Calculations on Mn diffusion by exchange with a vacancy in tungsten monocarbide (WC) [P-6m2, no. 187] (substituting for W, as a complex with a vacant W site) with RPBE on r²SCAN geometries yield a magnetic moment of the manganese atom in the minimum-energy configuration of 1.04 μB.

Calculations on interstitial Mn in Ti2N [P42/mnm] with DFT (r2SCAN) yield an atomic magnetic moment of manganese of 0.93 μB, a relaxation volume ΔV_rel of 9.9 Å³, a closest Mn-Ti contact of 2.05 angstrom and a closest Mn-N contact of 2.10 angstrom.